| Formula | Symmetry | Case | Functional | Density of states within about 0.4 eV of the Fermi level [states/eV per atom] |
|---|---|---|---|---|
| BaMg2Au2 | I4/mmm | - | BLYP | 0.497 |
| Ba3Ru2ZnO9 | #164 | Re atom occupying a Ru lattice site (ReRu), sublattice concentration 1/4 | SOGGA | 0.466 |